Calculated properties

Q: What does HSE06 hybrid DFT give for a tungsten interstitial defect in zinc-blende SZn (remark: a lower state may be missing; this method missed its lab check on levels)?
A: The zero-phonon energy for hole capture at a centre of charge +1 is 1.89 eV, the Franck-Condon shift d_FC for capture of a hole by a center of charge +1 is 0.34 eV, the avg. phonon energy (h⁺ capture at q = +1) is 30 meV, the HR factor S, lower limit (h⁺ capture, charge state +1) is 11.3, the crossing-point barrier for nonradiative multiphonon hole capture by the center in charge state +1 is 1.78 eV and the E_em (radiative h⁺ capture, initial charge +1) is 1.55 eV.

Q: What does HSE06 hybrid DFT give for interstitial Pt in Zn4SeS3 (space group P-43m) (an ordered alloy) (remark: a lower state may be missing; a charge may not be stable; this method missed its lab check on levels)?
A: The zero-phonon energy for electron capture at a centre of charge +1 is 2.32 eV, the Franck–Condon shift for electron capture at charge +1 is 0.34 eV, the average phonon energy for electron capture in charge state +1 is 34 meV, the lower bound on the Huang–Rhys factor S for electron capture in charge state +1 is 10.1, the classical ΔE_b for nonradiative electron capture at charge +1 is 2.85 eV and the luminescence band maximum for radiative capture of an electron by the defect with charge +1 is 1.98 eV.

Task: estimate the DD-RSH-CAM result for a molybdenum interstitial defect in AlInP₂ (space group No. 115) (remark: a lower state may be missing; this method missed its lab check on levels).
Answer: zero-phonon energy for hole capture at a centre of charge 0 1.31 eV, Franck-Condon shift d_FC for capture of a hole by a center of charge 0 0.19 eV, avg. phonon energy (h⁺ capture at q = 0) 32 meV, HR factor S, lower limit (h⁺ capture, charge state 0) 5.9, crossing-point barrier for nonradiative multiphonon hole capture by the center in charge state 0 1.68 eV and E_em (radiative h⁺ capture, initial charge 0) 1.12 eV

Task: estimate the HSE06 hybrid DFT result for a substitutional silver impurity at the aluminum site in Al₄AsSb₃ (space group No. 215) (atomically ordered alloy).
Answer: zero-phonon energy for electron capture at a centre of charge -1 0.51 eV, Franck–Condon shift for electron capture at charge -1 0.14 eV, average phonon energy for electron capture in charge state -1 28 meV, lower bound on the Huang–Rhys factor S for electron capture in charge state -1 4.9, classical ΔE_b for nonradiative electron capture at charge -1 0.26 eV and luminescence band maximum for radiative capture of an electron by the defect with charge -1 0.38 eV

Q: What does HSE06 hybrid DFT give for a substitutional cobalt impurity at the zirconium site in HfO₄Zr (space group No. 2) (atomically ordered alloy) (remark: this method missed its lab check on levels)?
A: The zero-phonon energy for electron capture at a centre of charge -1 is 3.34 eV, the Franck–Condon shift for electron capture at charge -1 is 0.99 eV, the average phonon energy for electron capture in charge state -1 is 73 meV, the lower bound on the Huang–Rhys factor S for electron capture in charge state -1 is 13.5, the classical ΔE_b for nonradiative electron capture at charge -1 is 1.39 eV and the luminescence band maximum for radiative capture of an electron by the defect with charge -1 is 2.34 eV.